{"compound": "Ba3Sr4O7", "space_group": "Immm", "system": "(107)-oriented surface, O-terminated, with Ba3Sr4O5 beneath, from the bulk band edges", "method": "r2SCAN", "electron affinity [eV]": 0.50}
{"compound": "SrCu(OH)4·H2O", "space_group": "P2/c", "system": "(100)-oriented surface, terminated by a half layer of O, with H and H beneath, from the bulk band edges", "method": "HSE06", "electron affinity [eV]": 1.85}
{"compound": "Ba2LaTaO6", "space_group": "P21/c", "system": "(111)-oriented surface, terminated by 2 O, with 2 O and O beneath, from the bulk band edges", "method": "r2SCAN", "electron affinity [eV]": 1.48}
{"compound": "GaCrSnO6", "space_group": "P42nm", "system": "(101)-oriented surface, O-terminated, with GaO beneath, from the bulk band edges", "method": "HSE06", "electron affinity [eV]": 6.23}